Q: What does DFT (PBE) give for LaLuAl2O6 in R32 (remark: doubtful)?
A: The mean distance from the Lu site to its 3 nearest neighbours is 2.218 Å.